Computed values

Within r²SCAN, BaH2TeO2F4 (Pmn21) (remark: signs depend on the cell's orientation) is found to have a piezoelectric strain coefficient (d15) of 10.7 pC/N, a piezoelectric strain coefficient (d24) of -24.8 pC/N, a piezoelectric strain coefficient (d31) of 0.3 pC/N, a piezoelectric strain coefficient (d32) of -6.3 pC/N and a piezoelectric strain coefficient (d33) of 3.6 pC/N.

Within r²SCAN, YZrO3 (C2) (remark: signs depend on the cell's orientation) is found to have a piezoelectric strain coefficient (d34) of 8.9 pC/N and a piezoelectric strain coefficient (d36) of 1.3 pC/N.

Bi4FeAl7O18 (P2, No. 3) was studied in r2SCAN+U and HSE06 (remark: signs depend on the cell's orientation), where its piezoelectric strain coefficient (d14) equals 0.2 pC/N, its piezoelectric strain coefficient (d16) equals 0.7 pC/N, its piezoelectric strain coefficient (d21) equals 0.2 pC/N, its piezoelectric strain coefficient (d22) equals 0.1 pC/N, its piezoelectric strain coefficient (d23) equals 0.1 pC/N and its piezoelectric strain coefficient (d25) equals 0.3 pC/N.

Within r²SCAN, Ba2NbO(PO4)2F (P21) (remark: signs depend on the cell's orientation) is found to have a piezoelectric strain coefficient (d14) of 0.7 pC/N, a piezoelectric strain coefficient (d16) of 0.6 pC/N, a piezoelectric strain coefficient (d21) of 0.4 pC/N, a piezoelectric strain coefficient (d22) of -1.0 pC/N, a piezoelectric strain coefficient (d23) of 0.4 pC/N and a piezoelectric strain coefficient (d25) of -0.9 pC/N.